Mg2MoSe5 (Cmcm), at 15 GPa | DFT-r2SCAN | calculated bandgap 0.00 eV
TaMoCo (No. 156) | DFT-r2SCAN | volume per atom 15.2 Å³/atom